Simulation summary

When MgZnHgO3 in P2/m (-1% uniaxial strain along [001]) is calculated with PBEsol (remark: doubtful), the orientationally averaged electronic relative permittivity εr,∞ is 6.354 and the directionally averaged long-wavelength refractive index is 2.521.

We ran r²SCAN+D3(BJ)-ATM on K2ThSnS4 in P2/m and found that its orientationally averaged electronic relative permittivity εr,∞ is 5.450 and its directionally averaged long-wavelength refractive index is 2.334.

When B4PAsSb2 in R3m is calculated with PBEsol (remark: doubtful), the orientationally averaged electronic relative permittivity εr,∞ is 10.68 and the directionally averaged long-wavelength refractive index is 3.268.

When BeZnCd2Se4 in P-42m is calculated with LDA (remark: doubtful), the orientationally averaged electronic relative permittivity εr,∞ is 7.536 and the directionally averaged long-wavelength refractive index is 2.745.

When AlGaAs2O8 in I-4m2 is calculated with r²SCAN+D3(BJ), the orientationally averaged electronic relative permittivity εr,∞ is 3.693, the directionally averaged long-wavelength refractive index is 1.922 and the birefringence Δn (ne − no) is 0.155.

When SrTiIrIn in F-43m is calculated with PBEsol (remark: doubtful), the orientationally averaged electronic relative permittivity εr,∞ is 34.59 and the directionally averaged long-wavelength refractive index is 5.881.

We ran PBEsol on MgHg2Be3S6 in Cm and found that its orientationally averaged electronic relative permittivity εr,∞ is 6.400 and its directionally averaged long-wavelength refractive index is 2.530.

We ran r2SCAN on monoclinic Cu2SiS3 in Cc (+3.6% uniaxial strain along [001]) (remark: doubtful) and found that its orientationally averaged electronic relative permittivity εr,∞ is 8.221 and its directionally averaged long-wavelength refractive index is 2.867.

We ran PBEsol on LaAuOS in Cmme (remark: doubtful) and found that its orientationally averaged electronic relative permittivity εr,∞ is 9.358, its directionally averaged lattice thermal conductivity κL at 300 K is 4.177 W m⁻¹ K⁻¹, its isotropic average of the lattice thermal conductivity tensor at 300 K in the absence of isotopic disorder is 4.182 W m⁻¹ K⁻¹ and its directionally averaged long-wavelength refractive index is 3.059.

We ran r2SCAN on Cs4H3Br in Pmmm and found that its orientationally averaged electronic relative permittivity εr,∞ is 2.676 and its directionally averaged long-wavelength refractive index is 1.636.

We ran PBEsol on Pb2Zn2Se3Te in Pm (remark: doubtful) and found that its orientationally averaged electronic relative permittivity εr,∞ is 10.68 and its directionally averaged long-wavelength refractive index is 3.268.

When CaHgBr2 in R-3m is calculated with r2SCAN, the orientationally averaged electronic relative permittivity εr,∞ is 2.871, the directionally averaged long-wavelength refractive index is 1.694 and the birefringence Δn (ne − no) is -0.109.